1. ordered Sn0.4Ge0.6S0.2Te0.5Se0.3 [No. 6]: GGA-PBEsol energy of mixing from Sn2Ge3SSe4 and Sn2Ge3STe4 in the R3m structure 13.78 meV/atom
2. Sn4Ge6S2TeSe7 [Pm]: GGA-PBEsol energy of mixing from Sn2Ge3SSe4 and Sn2Ge3STe4 in the R3m structure 3.884 meV/atom